Computed values

We ran HSE06 on the (100) surface of Co3Ni8 [C2/m] (7.5 Å film) and found that its density of states within about 0.2 eV of the Fermi energy is 0.167 states/eV per atom, its spin polarisation in the vicinity of the Fermi level is 38.80 % and its maximum local spin moment is 2.304 Bohr magnetons.
We ran r²SCAN+rVV10 on the (100) surface of SrNiGa3 [I4mm] (d_slab = 10.7 Å) (remark: doubtful) and found that its density of states within about 0.2 eV of the Fermi energy is 0.557 states/eV per atom.
We ran r2SCAN on the (100) surface of Y3Sn7 [Cmmm] (d_slab = 6.5 Å) (remark: doubtful: the cells may differ in a second way, such as a distortion that only some of them made, so their differences needn't come from the stated change) and found that its density of states within about 0.2 eV of the Fermi energy is 0.640 states/eV per atom.
When CaAuBi2 [P4/nmm] is calculated with r²SCAN-L, the density of states within about 0.2 eV of the Fermi energy is 0.528 states/eV per atom.
When the (100) surface of InBi3Te4 [I4/mmm] (d_slab = 9.6 Å) is calculated with r²SCAN+D4, the density of states within about 0.2 eV of the Fermi energy is 0.422 states/eV per atom.
When the (100) surface of Pt2CuIn [I4/mmm] (d_slab = 8.1 Å) is calculated with r2SCAN, the density of states within about 0.2 eV of the Fermi energy is 0.402 states/eV per atom.
When CoPtNiAl [R3m] is calculated with PBEsol+SOC, the density of states within about 0.2 eV of the Fermi energy is 1.174 states/eV per atom, the maximum local spin moment is 1.179 Bohr magnetons and the largest magnitude of the atomic orbital moment μ_L is 0.062 Bohr magnetons.
We ran BLYP on CaMnFeSi2 [I-4m2] and found that its density of states within about 0.2 eV of the Fermi energy is 0.543 states/eV per atom, its spin polarisation in the vicinity of the Fermi level is -20.08 % and its maximum local spin moment is 2.158 Bohr magnetons.
When the (10-10) surface of Sr3PtGa3Ge2 [P-62m] (d_slab = 12.4 Å) is calculated with PBEsol, the density of states within about 0.2 eV of the Fermi energy is 0.544 states/eV per atom.
When the (10-10) surface of La2Cu3Al [P6_3/mmc] (d_slab = 9.6 Å) is calculated with HSE06, the density of states within about 0.2 eV of the Fermi energy is 0.518 states/eV per atom.
We ran PBEsol on the (10-10) surface of Y4PdZn2Al [R-3m] (d_slab = 4.3 Å) and found that its density of states within about 0.2 eV of the Fermi energy is 1.207 states/eV per atom.
When the (110) surface of VCo2Ga3 [P4/mmm] (7.9 Å film) is calculated with SOGGA, the density of states within about 0.2 eV of the Fermi energy is 0.820 states/eV per atom.
We ran vdW-DF-cx on the (100) surface of MgLaRhSi2 [I-4m2] (d_slab = 8.2 Å) and found that its density of states within about 0.2 eV of the Fermi energy is 0.635 states/eV per atom.
We ran r²SCAN+SOC on the (110) surface of PdAuSn [I4mm] (d_slab = 10.0 Å) and found that its density of states within about 0.2 eV of the Fermi energy is 0.274 states/eV per atom.
We ran LDA on the (100) surface of Ga2AlN2As [Imm2] (d_slab = 6.8 Å) and found that its density of states within about 0.2 eV of the Fermi energy is 0.084 states/eV per atom.
When a (001) film of ScTiIr (about 8 Å thick (on the ordered crystal's own axes), with Y for the outermost Sc) is calculated with HSE06, the density of states within about 0.2 eV of the Fermi energy is 0.515 states/eV per atom, the spin polarisation in the vicinity of the Fermi level is 2.67 % and the maximum local spin moment is 0.599 Bohr magnetons.
We ran vdW-DF-cx on the (0001) surface of MoPt3Pd3 [P6_3/m] (d_slab = 11.2 Å) and found that its density of states within about 0.2 eV of the Fermi energy is 0.886 states/eV per atom.
We ran r2SCAN on the (001) surface of Mg3MoN3 [Cmcm] (8.9 Å film) and found that its density of states within about 0.2 eV of the Fermi energy is 0.248 states/eV per atom.
When the (100) surface of Ba2Y2Bi2S [I4/mmm] (12.9 Å film) is calculated with r²SCAN+SOC, the density of states within about 0.2 eV of the Fermi energy is 0.867 states/eV per atom.
We ran BLYP on the (100) surface of Co2Pt [C2/m] (d_slab = 15.4 Å) and found that its density of states within about 0.2 eV of the Fermi energy is 1.171 states/eV per atom, its spin polarisation in the vicinity of the Fermi level is -67.35 % and its maximum local spin moment is 1.930 Bohr magnetons.
We ran HSE03 on the (11-20) surface of Ru3RhPt2 [P3m1] (d_slab = 4.1 Å) (remark: doubtful) and found that its density of states within about 0.2 eV of the Fermi energy is 1.035 states/eV per atom.
When the (001) surface of ullmannite NiSbS (d_slab = 5.9 Å) is calculated with LDA, the density of states within about 0.2 eV of the Fermi energy is 0.645 states/eV per atom.
When the (111) surface of Se [Pm-3m] (d_slab = 16.1 Å) is calculated with r2SCAN (remark: doubtful), the density of states within about 0.2 eV of the Fermi energy is 0.532 states/eV per atom.
When Mg3WRh4 [I4/mmm] is calculated with r²SCAN+D3(BJ)-ATM, the density of states within about 0.2 eV of the Fermi energy is 0.261 states/eV per atom.